crystal & theory & remark & result \\
\hline
amorphous silicon-nitrogen (95 at.% Si and 5 at.% N, 2.368 g/cm3) & r2SCAN+rVV10 & a learned potential made the glass & vibrational specific heat (harmonic, T = 100 K) 0.291 J g⁻¹ K⁻¹; vibrational specific heat (harmonic, T = 150 K) 0.457 J g⁻¹ K⁻¹; vibrational specific heat (harmonic, T = 200 K) 0.580 J g⁻¹ K⁻¹; vibrational specific heat (harmonic, T = 250 K) 0.665 J g⁻¹ K⁻¹; vibrational specific heat (harmonic, T = 300 K) 0.724 J g⁻¹ K⁻¹; vibrational specific heat (harmonic, T = 400 K) 0.794 J g⁻¹ K⁻¹ \\
a-Te0.44Ga0.3Se0.16Ge0.1 & r2SCAN+rVV10 & a learned potential made the glass & vibrational specific heat (harmonic, T = 100 K) 0.191 J g⁻¹ K⁻¹; vibrational specific heat (harmonic, T = 150 K) 0.222 J g⁻¹ K⁻¹; vibrational specific heat (harmonic, T = 200 K) 0.236 J g⁻¹ K⁻¹; vibrational specific heat (harmonic, T = 250 K) 0.243 J g⁻¹ K⁻¹; vibrational specific heat (harmonic, T = 300 K) 0.247 J g⁻¹ K⁻¹; vibrational specific heat (harmonic, T = 400 K) 0.251 J g⁻¹ K⁻¹ \\
a-Te0.63As0.22Ge0.15 & r2SCAN+rVV10 & a learned potential made the glass & vibrational specific heat (harmonic, T = 500 K) 0.229 J g⁻¹ K⁻¹; vibrational specific heat (harmonic, T = 600 K) 0.230 J g⁻¹ K⁻¹ \\
a-La0.64Hf0.3Zr0.06O1.68 & r2SCAN+rVV10 & a learned potential made the glass & vibrational specific heat (harmonic, T = 500 K) 0.354 J g⁻¹ K⁻¹; vibrational specific heat (harmonic, T = 600 K) 0.362 J g⁻¹ K⁻¹ \\
a-Hf0.8Y0.11Ti0.09Ox & r2SCAN+rVV10 & a learned potential made the glass & vibrational specific heat (harmonic, T = 100 K) 0.124 J g⁻¹ K⁻¹; vibrational specific heat (harmonic, T = 150 K) 0.185 J g⁻¹ K⁻¹; vibrational specific heat (harmonic, T = 200 K) 0.234 J g⁻¹ K⁻¹; vibrational specific heat (harmonic, T = 250 K) 0.270 J g⁻¹ K⁻¹; vibrational specific heat (harmonic, T = 300 K) 0.297 J g⁻¹ K⁻¹; vibrational specific heat (harmonic, T = 400 K) 0.330 J g⁻¹ K⁻¹ \\
a-Te0.53Sb0.33Ge0.14 & r2SCAN+rVV10 & a learned potential made the glass & vibrational specific heat (harmonic, T = 500 K) 0.210 J g⁻¹ K⁻¹; vibrational specific heat (harmonic, T = 600 K) 0.210 J g⁻¹ K⁻¹ \\
a-Ge0.48Te0.39As0.13 & r2SCAN+rVV10 & a learned potential made the glass & vibrational specific heat (harmonic, T = 100 K) 0.196 J g⁻¹ K⁻¹; vibrational specific heat (harmonic, T = 150 K) 0.228 J g⁻¹ K⁻¹; vibrational specific heat (harmonic, T = 200 K) 0.242 J g⁻¹ K⁻¹; vibrational specific heat (harmonic, T = 250 K) 0.250 J g⁻¹ K⁻¹; vibrational specific heat (harmonic, T = 300 K) 0.254 J g⁻¹ K⁻¹; vibrational specific heat (harmonic, T = 400 K) 0.258 J g⁻¹ K⁻¹ \\
amorphous Hf55Sc25Al20 oxynitride with 50% N & r2SCAN+rVV10 & a learned potential made the glass & vibrational specific heat (harmonic, T = 100 K) 0.129 J g⁻¹ K⁻¹; vibrational specific heat (harmonic, T = 150 K) 0.197 J g⁻¹ K⁻¹; vibrational specific heat (harmonic, T = 200 K) 0.252 J g⁻¹ K⁻¹; vibrational specific heat (harmonic, T = 250 K) 0.294 J g⁻¹ K⁻¹; vibrational specific heat (harmonic, T = 300 K) 0.326 J g⁻¹ K⁻¹; vibrational specific heat (harmonic, T = 400 K) 0.367 J g⁻¹ K⁻¹ \\
amorphous Zr57Al32Nb11 oxide & r2SCAN+rVV10 & a learned potential made the glass & vibrational specific heat (harmonic, T = 100 K) 0.182 J g⁻¹ K⁻¹; vibrational specific heat (harmonic, T = 150 K) 0.297 J g⁻¹ K⁻¹; vibrational specific heat (harmonic, T = 200 K) 0.390 J g⁻¹ K⁻¹; vibrational specific heat (harmonic, T = 250 K) 0.462 J g⁻¹ K⁻¹; vibrational specific heat (harmonic, T = 300 K) 0.515 J g⁻¹ K⁻¹; vibrational specific heat (harmonic, T = 400 K) 0.585 J g⁻¹ K⁻¹ \\
a-S0.5Ga0.2Ge0.18Se0.12 & r2SCAN+rVV10 & a learned potential made the glass & vibrational specific heat (harmonic, T = 100 K) 0.256 J g⁻¹ K⁻¹; vibrational specific heat (harmonic, T = 150 K) 0.335 J g⁻¹ K⁻¹; vibrational specific heat (harmonic, T = 200 K) 0.382 J g⁻¹ K⁻¹; vibrational specific heat (harmonic, T = 250 K) 0.410 J g⁻¹ K⁻¹; vibrational specific heat (harmonic, T = 300 K) 0.427 J g⁻¹ K⁻¹; vibrational specific heat (harmonic, T = 400 K) 0.447 J g⁻¹ K⁻¹ \\
a-Zn0.77In0.13Si0.1Ox & r2SCAN+rVV10 & a learned potential made the glass & vibrational specific heat (harmonic, T = 500 K) 0.560 J g⁻¹ K⁻¹; vibrational specific heat (harmonic, T = 600 K) 0.578 J g⁻¹ K⁻¹ \\
amorphous Hf50Lu50 oxide & r2SCAN+rVV10 & a learned potential made the glass & vibrational specific heat (harmonic, T = 500 K) 0.303 J g⁻¹ K⁻¹; vibrational specific heat (harmonic, T = 600 K) 0.312 J g⁻¹ K⁻¹ \\